The recoil ejection of O from the surface of rearranged form of bare β-Ga2O3(010) (kick along the outward normal to the O atom, which has 2 O-Ga bonds to the surface and is outermost, 1.37 nm² cell at 0 K) was studied in r²SCAN (remark: on a coarse k-mesh that may miss the band edges), where its calculated bandgap (Eg) of the slab model before recoil momentum is imparted equals 1.99 eV. Within r²SCAN, the recoil ejection of GeH2 from the surface of Si0.5Ge0.5(100)-(2×1), with one H on each dimer atom, then modified (added HF: 2.4 per nm²) (kick along the outward normal to the group GeH2 as a whole, which has 1 Ge-Si and 1 Ge-Ge bonds to the surface and whose Ge lies 2.98 Å below the highest atom, 1.22 nm² cell at 0 K) (remark: on a coarse k-mesh that may miss the band edges) is found to have a calculated bandgap (Eg) of the slab model before recoil momentum is imparted of 1.86 eV. The recoil ejection of O from the surface of a-SiO2 with 1.4 free OH/nm² (kick along the outward normal to the O atom, which has 2 O-Si bonds to the surface and lies 0.64 Å below the highest atom, 1.45 nm² cell at 0 K) was studied in r²SCAN (remark: a learned potential made the glass; on a coarse k-mesh that may miss the band edges), where its calculated bandgap (Eg) of the slab model before recoil momentum is imparted equals 5.82 eV. The recoil ejection of S from the surface of monolayer MoS2 (kick 50° from the outward normal at a random open azimuth to the S atom, which has 3 S-Mo bonds to the surface and is outermost, 1.40 nm² cell at 0 K) was studied in r²SCAN (remark: on a coarse k-mesh that may miss the band edges), where its calculated bandgap (Eg) of the slab model before recoil momentum is imparted equals 2.32 eV.